Computed values

Crystal & System & Theory & Remark & Result \\
\hline
aqueous-phase reaction of HF with the cyclic silicon nitride cluster Si(NH2)2NH(SiH2NH) that breaks the Si–N bond of Si(NH2)2-NH & explicit solvation by 3 further H2O, 1 mol dm⁻³ etchant, by an associative mechanism & PBE0-D3(BJ)/SMD//B3LYP-D4 & this method missed its lab check; the change with temperature is unreliable; probably overstates the barrier, as another protonated group would leave first; ωB97M-V's Si-N barriers are far below those from measured etch rates & log10 of the Eyring rate per bond in s⁻¹ (80 °C, 1 mol/L of etchant) 9.7 \\
neutral Si–Sn bond hydrolysis in SiH2(OH)–SnH3 (SiGeSn cluster model) in water & 3 additional explicit water molecules, pure water, direct pathway without an adduct & PBE0-D3(BJ)/SMD//B3LYP-D4 & this method missed its lab check; the change with temperature is unreliable & log10 of the Eyring rate per bond in s⁻¹ (80 °C, in pure water) 3.4; log10 of the Eyring rate per bond in s⁻¹ (160 °C, in pure water) 3.7 \\
Ge-H oxidation of GeF3-H by HO2⁻(aq) & explicit solvation by 3 extra waters, 1 molar etchant, oxidation in more than one elementary step & r2SCAN-D4/SMD//B3LYP-D4 & this method missed its lab check; the change with temperature is unreliable; ωB97M-V's barriers for Ge and SiGe are far above those from measured etch rates & log10 of the Eyring rate per bond in s⁻¹ (80 °C, 1 mol/L of etchant) 2.4 \\
aqueous cleavage of the Sn-O bond of Sn(CH3)(OH)2-OSn(OH)2CH3 (a cluster model of a tin-oxo resist) by water & hydrolysis in pure water, 3 additional explicit water molecules & LC-ωPBE-D3(BJ)/SMD//B3LYP-D4 & this method missed its lab check; the change with temperature is unreliable; the metal has fewer neighbors than in many solids, so may react far more easily than its film; the metal may hold too few waters; ωB97M-V's barriers on metals are below measured ones; forms with a further bridge, which can be much lower, were left out & log10 of the Eyring rate per bond in s⁻¹ (80 °C, in pure water) 8.3; log10 of the Eyring rate per bond in s⁻¹ (160 °C, in pure water) 7.5 \\
attack of aqueous HF on Si(GeH3)2F–H (molecular model of SiGe) with Si–H bond rupture & explicit solvation by 3 further H2O, 1 mol dm⁻³ etchant, by an associative mechanism & ωB97M-V/C-PCM//B3LYP-D4 & this method missed its lab check; the change with temperature is unreliable & log10 of the Eyring rate per bond in s⁻¹ (80 °C, 1 mol/L of etchant) 0.9 \\
aqueous In(OH)2(H2O)-AsH2 + HBr reaction (In–As cleavage, InAs cluster model) & microsolvated by 3 additional H2O, c(preassociated etchant) = 1 mol/L, entering ligand first adds to the metal center & ωB97M-V/C-PCM//B3LYP-D4 & this method missed its lab check; the change with temperature is unreliable; the metal has fewer neighbors than in many solids, so may react far more easily than its film; the metal may hold too few waters; ωB97M-V's barriers on metals are below measured ones & log10 of the Eyring rate per bond in s⁻¹ (80 °C, 1 mol/L of preassociated etchant) -4.7 \\
aqueous cleavage of the Si-O bond of Si(C(CH3)3)(OH)2-OSiH3 (a cluster model of a low-k film or a silane's monolayer) by OH⁻ & explicit solvation by 3 further H2O, 1 mol dm⁻³ etchant, by an associative mechanism & r2SCAN-D4/SMD//B3LYP-D4 & this method missed its lab check; the change with temperature is unreliable & log10 of the Eyring rate per bond in s⁻¹ (80 °C, 1 mol/L of etchant) 1.4 \\
the aqueous oxidation of the Si-Si bond of SiH2(OH)-SiH2BH3⁻ (a cluster model of boron-doped silicon) by H2O2 & 3 further explicit waters, etchant at 1 mol/L, multistep oxidation & r2SCAN-D4/SMD//B3LYP-D4 & this method missed its lab check; the change with temperature is unreliable & log10 of the Eyring rate per bond in s⁻¹ (80 °C, 1 mol/L of etchant) -2.0 \\
aqueous cleavage of the Ge-O bond of GeH2(GeH3)-OH (a cluster model of germanium) by HF2⁻ & explicit solvation by 3 further H2O, 1 mol dm⁻³ etchant, by an associative mechanism & LC-ωPBE-D3(BJ)/SMD//B3LYP-D4 & this method missed its lab check; the change with temperature is unreliable; rough, as its top isn't a saddle & log10 of the Eyring rate per bond in s⁻¹ (80 °C, 1 mol/L of etchant) 3.3 \\
Si-Si bond oxidation by H2O2 in water (silicon cluster model SiH2F-SiH3) & explicit solvation by 3 extra waters, 1 molar etchant, oxidation in more than one elementary step & PBE0-D3(BJ)/SMD//B3LYP-D4 & this method missed its lab check; the change with temperature is unreliable & log10 of the Eyring rate per bond in s⁻¹ (80 °C, 1 mol/L of etchant) 0.3 \\
the aqueous cleavage of the Si-Cl bond of Si(SiH3)3-Cl (a cluster model of silicon after a halogen's etch) by water (helped by F⁻) & 3 further explicit waters, etchant at 1 mol/L, direct path with no adduct & r2SCAN-D4/SMD//B3LYP-D4 & this method missed its lab check; the change with temperature is unreliable; rough, as its top isn't a saddle & log10 of the Eyring rate per bond in s⁻¹ (80 °C, 1 mol/L of etchant) 4.4 \\
F⁻-mediated aqueous-phase reaction of H2O with the silicon cluster model SiH(SiH3)2-SiH3 that breaks the Si–Si bond & explicit solvation by 3 further H2O, 1 mol dm⁻³ etchant, by an associative mechanism & PBE0-D3(BJ)/SMD//B3LYP-D4 & this method missed its lab check; the change with temperature is unreliable & log10 of the Eyring rate per bond in s⁻¹ (80 °C, 1 mol/L of etchant) -6.6 \\
neutral Ge–Si bond hydrolysis in Ge(OH)2F–SiH3 (SiGe cluster model) in water & 3 additional explicit water molecules, pure water, associative mechanism & PBE0-D3(BJ)/SMD//B3LYP-D4 & this method missed its lab check; the change with temperature is unreliable; ωB97M-V's barriers for Ge and SiGe are far above those from measured etch rates & log10 of the Eyring rate per bond in s⁻¹ (80 °C, in pure water) -14.2; log10 of the Eyring rate per bond in s⁻¹ (160 °C, in pure water) -10.8 \\
the aqueous cleavage of the Si-N bond of Si(NH2)2(OH)-NHSiH3 (a cluster model of silicon nitride) by NH2O⁻ & 3 further explicit waters, etchant at 1 mol/L, associative path & r2SCAN-D4/SMD//B3LYP-D4 & this method missed its lab check; the change with temperature is unreliable; ωB97M-V's Si-N barriers are far below those from measured etch rates & log10 of the Eyring rate per bond in s⁻¹ (80 °C, 1 mol/L of etchant) 4.0 \\
neutral Si–O bond hydrolysis in Si(OH)3–OSi(OH)3 (SiO2 cluster model) in water & 4 additional explicit water molecules, pure water, associative mechanism & ωB97M-V/C-PCM//B3LYP-D4 & this method missed its lab check; the change with temperature is unreliable & log10 of the Eyring rate per bond in s⁻¹ (80 °C, in pure water) -2.2; log10 of the Eyring rate per bond in s⁻¹ (160 °C, in pure water) -1.7 \\
breaking of the germanium–silicon bond of Ge(OSiH3)(SiH3)2-SiH3, a cluster mimicking SiGe covered by its native oxide, by the HF2⁻ ion in water & explicit solvation by 3 further H2O, 1 mol dm⁻³ etchant, by an associative mechanism & ωB97M-V/C-PCM//B3LYP-D4 & this method missed its lab check; the change with temperature is unreliable; ωB97M-V's barriers for Ge and SiGe are far above those from measured etch rates & log10 of the Eyring rate per bond in s⁻¹ (80 °C, 1 mol/L of etchant) -10.7 \\
aqueous reaction in which the HO2⁻ anion oxidizes the germanium–silicon bond of the SiGe model cluster GeH2(SiH3)-SiH3 & explicit solvation by 3 extra waters, 1 molar etchant, oxidation in more than one elementary step & LC-ωPBE-D3(BJ)/SMD//B3LYP-D4 & this method missed its lab check; the change with temperature is unreliable; ωB97M-V's barriers for Ge and SiGe are far above those from measured etch rates & log10 of the Eyring rate per bond in s⁻¹ (80 °C, 1 mol/L of etchant) 1.4 \\
Si–O bond cleavage in Si(OH)2F-OSi(OH)3 (a cluster model of SiO2) by NH2O⁻ in aqueous solution & explicit solvation by 3 further H2O, 1 mol dm⁻³ etchant, by an associative mechanism & r2SCAN-D4/SMD//B3LYP-D4 & this method missed its lab check; the change with temperature is unreliable & log10 of the Eyring rate per bond in s⁻¹ (80 °C, 1 mol/L of etchant) 3.4 \\
the aqueous cleavage of the Si-O bond of Si(OH)2F-OSiH3 (a cluster model of SiO2) by F⁻ with NH4⁺ & 3 further explicit waters, etchant at 1 mol/L, its parts already together, associative path & PBE0-D3(BJ)/SMD//B3LYP-D4 & this method missed its lab check; the change with temperature is unreliable & log10 of the Eyring rate per bond in s⁻¹ (80 °C, 1 mol/L of preassociated etchant) 2.2 \\
aqueous cleavage of the Si-O bond of Si(OH)-O at a corner of the prism Si6O9, on the edge between its two triangles, whose other corners bear H (a cluster model of SiO2) by water & 3 additional explicit water molecules, pure water, associative mechanism & r2SCAN-D4/SMD//B3LYP-D4 & this method missed its lab check; the change with temperature is unreliable & log10 of the Eyring rate per bond in s⁻¹ (80 °C, in pure water) -1.1; log10 of the Eyring rate per bond in s⁻¹ (160 °C, in pure water) -0.2 \\
aqueous cleavage of the Al-O bond of [Al(OH)3-OSi(OH)3]⁻ (a cluster model of a silicate of Al) by F⁻ & extra explicit waters: 3, etchant: 1 M, path: new group binds to the metal first & r2SCAN-D4/SMD//B3LYP-D4 & this method missed its lab check; the change with temperature is unreliable; continuum solvation is poor at so high a charge; the metal has fewer neighbors than in many solids, so may react far more easily than its film; the metal may hold too few waters; ωB97M-V's barriers on metals are below measured ones; forms with a further bridge, which can be much lower, were left out & log10 of the Eyring rate per bond in s⁻¹ (80 °C, 1 mol/L of etchant) 4.8 \\
aqueous cleavage of the B-N bond of B(OH)2-NHB(NH2)2 (a cluster model of boron nitride) by water & 3 additional explicit water molecules, pure water, associative mechanism & r2SCAN-D4/SMD//B3LYP-D4 & this method missed its lab check; the change with temperature is unreliable & log10 of the Eyring rate per bond in s⁻¹ (80 °C, in pure water) 1.1; log10 of the Eyring rate per bond in s⁻¹ (160 °C, in pure water) 1.5 \\
the aqueous cleavage of the Sn-O bond of Sn(CH3)(OH)2-OSn(OH)2CH3 (a cluster model of a tin-oxo resist) by F⁻ & 3 further explicit waters, etchant at 1 mol/L, a path on which the metal first binds the new group & r2SCAN-D4/SMD//B3LYP-D4 & this method missed its lab check; the change with temperature is unreliable; the metal has fewer neighbors than in many solids, so may react far more easily than its film; the metal may hold too few waters; ωB97M-V's barriers on metals are below measured ones; forms with a further bridge, which can be much lower, were left out & log10 of the Eyring rate per bond in s⁻¹ (80 °C, 1 mol/L of etchant) 7.7 \\
Si–O bond-breaking reaction of the SiO2 model cluster Si(OSiH3)2(OH)-OSiH3 with AcOH in water & explicit solvation by 3 further H2O, 1 mol dm⁻³ etchant, by an associative mechanism & PBE0-D3(BJ)/SMD//B3LYP-D4 & this method missed its lab check; the change with temperature is unreliable & log10 of the Eyring rate per bond in s⁻¹ (80 °C, 1 mol/L of etchant) -0.9 \\
neutral Si–Ge bond hydrolysis in SiH2(OH)–Ge(GeH3)3 (SiGe cluster model) in water & 3 additional explicit water molecules, pure water, direct pathway without an adduct & ωB97M-V/C-PCM//B3LYP-D4 & this method missed its lab check; the change with temperature is unreliable; ωB97M-V's barriers for Ge and SiGe are far above those from measured etch rates & log10 of the Eyring rate per bond in s⁻¹ (80 °C, in pure water) 2.6; log10 of the Eyring rate per bond in s⁻¹ (160 °C, in pure water) 3.0 \\
the aqueous oxidation of the Si-C bond of SiF3-CH3 (a cluster model of a low-k organosilicate) by H2O2 & 3 further explicit waters, etchant at 1 mol/L, multistep oxidation & ωB97M-V/C-PCM//B3LYP-D4 & this method missed its lab check; the change with temperature is unreliable; probably too high, as this functional overestimates saddles with a long O-O bond & log10 of the Eyring rate per bond in s⁻¹ (80 °C, 1 mol/L of etchant) -9.6 \\
aqueous-phase scission of the gallium–nitrogen bond in Ga(OH)2(H2O)-NHGa(OH)2(H2O) (a molecular model for GaN) by the Cl⁻ ion & extra explicit waters: 3, etchant: 1 M, path: new group binds to the metal first & r2SCAN-D4/SMD//B3LYP-D4 & this method missed its lab check; the change with temperature is unreliable; the metal has fewer neighbors than in many solids, so may react far more easily than its film; the metal may hold too few waters; ωB97M-V's barriers on metals are below measured ones; forms with a further bridge, which can be much lower, were left out & log10 of the Eyring rate per bond in s⁻¹ (80 °C, 1 mol/L of etchant) 5.0 \\
the aqueous cleavage of the Si-N bond of Si(NH2)(OH)2-N(SiH3)2 (a cluster model of silicon nitride) by water & 3 further explicit waters, in pure water, associative path & LC-ωPBE-D3(BJ)/SMD//B3LYP-D4 & this method missed its lab check; the change with temperature is unreliable; ωB97M-V's Si-N barriers are far below those from measured etch rates & log10 of the Eyring rate per bond in s⁻¹ (80 °C, in pure water) 3.0; log10 of the Eyring rate per bond in s⁻¹ (160 °C, in pure water) 3.0 \\
the aqueous cleavage of the Si-Si bond of SiH(SiH3)2-SiH3 (a cluster model of silicon) by F⁻ with NH4⁺ & 3 further explicit waters, etchant at 1 mol/L, its parts already together, associative path & PBE0-D3(BJ)/SMD//B3LYP-D4 & this method missed its lab check; the change with temperature is unreliable & log10 of the Eyring rate per bond in s⁻¹ (80 °C, 1 mol/L of preassociated etchant) -8.0 \\
aqueous In(OH)F(H2O)-NHIn(OH)2(H2O) + HCl reaction (In–N cleavage, InN cluster model) & microsolvated by 3 additional H2O, c(preassociated etchant) = 1 mol/L, entering ligand first adds to the metal center & ωB97M-V/C-PCM//B3LYP-D4 & this method missed its lab check; the change with temperature is unreliable; the metal has fewer neighbors than in many solids, so may react far more easily than its film; the metal may hold too few waters; ωB97M-V's barriers on metals are below measured ones; forms with a further bridge, which can be much lower, were left out & log10 of the Eyring rate per bond in s⁻¹ (80 °C, 1 mol/L of preassociated etchant) 1.9 \\
solution-phase oxidation by HO2⁻ of the Si–Si linkage in Si(SiH3)2F–SiH3 (a cluster mimicking silicon, with water as solvent) & explicit solvation by 3 extra waters, 1 molar etchant, oxidation in more than one elementary step & DLPNO-CCSD(T)/CBS//B3LYP-D4 plus ωB97M-V/SMD solvation & this method missed its lab check; the change with temperature is unreliable; rough, as its top isn't a saddle & log10 of the Eyring rate per bond in s⁻¹ (80 °C, 1 mol/L of etchant) 6.8 \\
aqueous cleavage of the Si-O bond of Si(OH)2-O in the ring Si(OH)2O(Si(OH)2O) (a cluster model of strained SiO2) by water & 3 additional explicit water molecules, pure water, associative mechanism & ωB97M-V/C-PCM//B3LYP-D4 & this method missed its lab check; the change with temperature is unreliable & log10 of the Eyring rate per bond in s⁻¹ (80 °C, in pure water) 9.1; log10 of the Eyring rate per bond in s⁻¹ (160 °C, in pure water) 8.2 \\